Computed values

Within r²SCAN, ScFe2In intermetallic (Pmma, No. 51) is found to have a quadrupole coupling size (In) of 119 MHz and a highest NQR line (In) of 19.7 MHz.
Within r²SCAN, Zr4AlN2 (zirconium aluminum nitride) (Cmcm, No. 63) is found to have a quadrupole coupling size (N) of 0.506 MHz and a highest NQR line (N) of 0.482 MHz.
Within r²SCAN, CrPd4Cu3 intermetallic (P4/mmm, No. 123) is found to have a quadrupole coupling size (Pd) of 51.5 MHz and a highest NQR line (Pd) of 14.9 MHz.
CsKO4Sb2 (C2, No. 5) was studied in r²SCAN, where its quadrupole coupling size (K) equals 5.13 MHz and its highest NQR line (K) equals 2.65 MHz.
Sr2Pd5Zn4 intermetallic (Fmmm, No. 69) was studied in r²SCAN, where its quadrupole coupling size (Zn) equals 22.0 MHz and its highest NQR line (Zn) equals 6.45 MHz.
Within r2SCAN+rVV10, AsCl6CuK2 (C2, No. 5) is found to have a quadrupole coupling size (Cu) of 16.6 MHz, a highest NQR line (Cu) of 8.51 MHz, a field gradient Vzz (As) of 3.45 ×10²¹ V/m², a field gradient's asymmetry (As) of 0.97, a quadrupole coupling size (As) of 25.9 MHz and a highest NQR line (As) of 14.9 MHz.
Within r²SCAN, BaLa2FeN4 (Cmcm) is found to have a quadrupole coupling size (La) of 27.7 MHz, a highest NQR line (La) of 5.92 MHz, a field gradient Vzz (Fe) of -5.09 ×10²¹ V/m² and a field gradient's asymmetry (Fe) of 0.38.
Within r²SCAN, NbV2B4 (niobium vanadium boride) (Immm, No. 71) is found to have a quadrupole coupling size (V) of 2.48 MHz and a highest NQR line (V) of 0.526 MHz.